Relaxed structures from a DFT study of the gas-phase ligand exchange BHBr2 + BH3 → BH2Br + BH2Br

They can include metastable forms and fragments. Learned potentials proposed many of the starting structures.

The products' complex (2 B, 2 Br and 4 H atoms, singlet), relaxed in ωB97X-D3(BJ):
8
pbc="F F F"
Br -0.801 2.346 -0.226
B 0.108 0.672 -0.557
H 0.773 0.315 0.53
Br 0.801 -2.346 0.226
B -0.108 -0.672 0.557
H -0.809 -0.551 1.508
H -0.773 -0.315 -0.53
H 0.809 0.551 -1.508

The reactants' complex (2 B, 2 Br and 4 H atoms, singlet), relaxed in ωB97X-D3(BJ):
8
pbc="F F F"
Br -0.916 -1.772 1.365
B -0.384 -0.054 0.673
H -0.799 0.079 -0.592
Br -0.824 1.53 1.681
B 0.485 0.068 -0.849
H 0.921 -0.063 0.379
H 0.788 1.155 -1.227
H 0.729 -0.943 -1.429
